| crystal | case | theory | remark | result |
|---|---|---|---|---|
| a-Ga$_{2}$O$_{3}$ | O atom (neighbours Ga at 1.82 Å (which has 4 O), Ga at 1.84 Å (5 O), Ga at 2.34 Å (4 O); 2.8 Å from the defect) at an O vacancy (charge 0; the missing O was bonded to 3 Ga; nearest metals Ga at 1.7 Å, Ga at 1.7 Å, Ga at 2.1 Å, Ga at 3.1 Å and Ga at 3.2 Å) | HSE06 on r2SCAN geometries | such values missed their lab check; a learned potential made the glass; the sign means little, as η is near 1 | oxygen-17 quadrupolar coupling C_Q 4.75 MHz; quadrupolar asymmetry parameter η$_{Q}$ 0.89 |
| a-InZnO (In:Zn = 1:1) | O atom (bonded to 2 In and 2 Zn; 3.97 Å from the defect) at an O vacancy holding two H (charge 0; as two H on metals; the missing O was bonded to 3 In; nearest metals In at 1.9 Å, In at 2.3 Å, In at 2.4 Å, Zn at 3.2 Å and Zn at 3.3 Å) | HSE06 on r2SCAN geometries | such values missed their lab check; a learned potential made the glass; includes a lasting rearrangement of the glass | oxygen-17 quadrupolar coupling C_Q 3.50 MHz |
| amorphous In-Ga-Zn-O (In:Ga:Zn = 2:3:1) | O atom (bonded to 2 In, 1 Ga and 1 Zn at 1.87 to 2.23 Å), undefected host, quenched structure no. 8 | LAK on r2SCAN geometries | such values missed their lab check; a learned potential made the glass | oxygen-17 quadrupolar coupling C_Q 2.76 MHz |
| a-InGaO (In:Ga = 2:1) | O atom (bonded to 3 In; to 4 In without the defect; 3.84 Å from the defect) at an O vacancy (charge +2; the missing O was bonded to 4 In; nearest metals In at 2.2 Å, In at 2.3 Å, In at 2.3 Å, In at 2.5 Å and In at 3.6 Å) | r2SCAN meta-GGA | such values missed their lab check; a learned potential made the glass | oxygen-17 quadrupolar coupling C_Q -4.22 MHz; quadrupolar asymmetry parameter η$_{Q}$ 0.56 |
| amorphous In-Ga-Zn-O (In:Ga:Zn = 2:1:3) | O atom (bonded to 1 In, 1 Ga and 2 Zn; 2.90 Å from the defect) at interstitial H (charge -1; as H on metal; nearest metals Zn at 1.6 Å, Zn at 1.7 Å, Ga at 2.5 Å, Zn at 2.5 Å and Ga at 3.0 Å) | r2SCAN meta-GGA | such values missed their lab check; a learned potential made the glass; usually not the lowest form at this charge | oxygen-17 quadrupolar coupling C_Q -2.81 MHz; quadrupolar asymmetry parameter η$_{Q}$ 0.16 |
| a-GaZnO (Ga:Zn = 5:1) | O atom (bonded to 2 Ga and 1 Zn; 2.72 Å from the defect) at interstitial H (charge -1; as H on metal; nearest metals Ga at 1.5 Å, Zn at 2.1 Å, Ga at 2.5 Å, Ga at 2.8 Å and Ga at 2.9 Å) | HSE06 on r2SCAN geometries | such values missed their lab check; a learned potential made the glass; usually not the lowest form at this charge | oxygen-17 quadrupolar coupling C_Q 5.53 MHz |
| amorphous In-Ga-Zn-O (In:Ga:Zn = 1:3:6) | O atom (bonded to 2 In and 2 Zn; 2.72 Å from the defect) (the higher in coupling of 2 such) at an O vacancy holding two H (charge 0; as two H on metals; the missing O was bonded to 3 In and 1 Zn; nearest metals Zn at 2.3 Å, In at 2.3 Å, In at 2.4 Å, In at 2.5 Å and In at 3.0 Å) | HSE06 on r2SCAN geometries | such values missed their lab check; a learned potential made the glass | oxygen-17 quadrupolar coupling C_Q 3.55 MHz |
| amorphous In-Zn oxide (In:Zn = 2:1) | O atom (bonded to 4 In at 2.17 to 2.26 Å), defect-free, quenched sample 4 | r2SCAN with semicore states | such values missed their lab check; a learned potential made the glass; the sign means little, as η is near 1 | oxygen-17 quadrupolar coupling C_Q 1.58 MHz |
| amorphous Ga-Zn oxide (Ga:Zn = 1:5) | O atom (bonded to 4 Zn; 3.81 Å from the defect) at an O vacancy with one H 2.3 Å away (charge -1; as H on metal; the missing O was bonded to 2 Ga and 1 Zn; the metals nearest to the vacant site are Ga at 1.6 Å, Ga at 1.8 Å, Zn at 2.5 Å, Zn at 2.9 Å and Zn at 3.3 Å) | LAK on r2SCAN geometries | such values missed their lab check; a learned potential made the glass; metals trap two of the electrons, and in HSE06 such forms are almost never as stable as charge +1 | oxygen-17 quadrupolar coupling C_Q -1.68 MHz |
| a-InZnO (In:Zn = 5:1) | O atom (bonded to 3 In and 1 Zn; 3.77 Å from the defect) at an O vacancy (charge +2; the missing O was bonded to 1 In and 2 Zn; nearest metals Zn at 2.0 Å, Zn at 2.1 Å, In at 2.3 Å, Zn at 3.2 Å and In at 3.6 Å) | LAK on r2SCAN geometries | such values missed their lab check; a learned potential made the glass | oxygen-17 quadrupolar coupling C_Q -0.95 MHz |
| a-GaZnO (Ga:Zn = 2:1) | O atom (bonded to 3 Ga; 2.59 Å from the defect) at an O vacancy holding one H (charge +1; as H on metal; the missing O was bonded to 2 Ga and 1 Zn; nearest metals Zn at 1.9 Å, Ga at 2.0 Å, Ga at 2.5 Å, Ga at 3.1 Å and Ga at 3.2 Å) | HSE06 on r2SCAN geometries | such values missed their lab check; a learned potential made the glass | oxygen-17 quadrupolar coupling C_Q 5.91 MHz |
| a-GaZnO (Ga:Zn = 1:2) | O atom (bonded to 1 Ga and 2 Zn; 3.36 Å from the defect) at an O vacancy with one H 3.9 Å away (charge -1; as H on metal; the missing O was bonded to 4 Zn; the metals nearest to the vacant site are Zn at 1.6 Å, Zn at 1.8 Å, Zn at 1.9 Å, Zn at 2.1 Å and Zn at 2.9 Å) | HSE06 on r2SCAN geometries | such values missed their lab check; a learned potential made the glass; it may ionize in a larger cell; metals trap two of the electrons, and in HSE06 such forms are almost never as stable as charge +1 | oxygen-17 quadrupolar coupling C_Q 4.72 MHz |